formula  case  theory  remark  result
clean (2 × 1) Si(001) surface  band of the Si-O stretch of OH bonded to Si (mixed with the motion of the slab's own bonds; bend of OH bonded to Si; the higher in wavenumber of 2 such; one mode per cell) at the reacting site after the step H2O(g) → OH* + H* (at the two atoms of one dimer (bare Si and bare Si)), 2.4 nm² supercell  DFT (PBEsol)  not checked against measurements; the product may have lower forms; rough, from few k-points  infrared intensity (per cell, summed over both in-plane directions) 110 km/mol
amorphous SiO2 with surface trimethylsilyloxy (2.1 nm⁻²) and OH (2.1 nm⁻²) species  band of the umbrella of CH3 bonded to Si (9 modes per cell), 1.5 nm² supercell  rev-vdW-DF2  not checked against measurements; one small patch, and a learned potential made the glass  infrared intensity (per cell, field normal to the surface) 49 km/mol
β-Si3N4(0001) with 6.0 NH2/nm² and 6.0 NH/nm²  band of the N-H stretch of hydrogen-bonded NH2 bonded to two Si (the lower in wavenumber of 2 such; one mode per cell) at the reacting site after the step N-H* + MoCl5 → N-MoCl4* + HCl, 1.5 nm² supercell  rev-vdW-DF2  not checked against measurements; the product may have lower forms  infrared intensity (per cell, field normal to the surface) 14 km/mol